When an O atom (neighbours Ga at 1.85 Å (which has 4 O), Ga at 1.91 Å (4 O), Ga at 1.96 Å (4 O); 2.23 Å from the defect) at an O vacancy (charge +2; the missing O was bonded to 3 Ga; nearest metals Ga at 1.8 Å, Ga at 2.3 Å, Ga at 2.4 Å, Ga at 2.5 Å and In at 3.5 Å) in amorphous In-Ga-O with In:Ga = 1:5 is calculated with DFT-r2SCAN (remark: not checked against measurements; a learned potential made the glass; without the cell's charged background, about 0.2 eV higher per unit of positive charge; with the core hole its sign may differ), the O 1s BE shift (initial state only) vs. mean O BE of the defect-free film is 1.14 eV and the initial-state O 1s core-level binding energy shift relative to the same atom in the defect-free structure is 1.21 eV.